Simulation summary

hexagonal gallium(III) nitride, lithium substitutional on gallium (Li_Ga), charge state 0, Cs symmetry, close to C3v | r2SCAN | average Li–N bond length over 2 bonds to the defect Li 1.968 Å | net spin magnetic moment 2 Bohr magnetons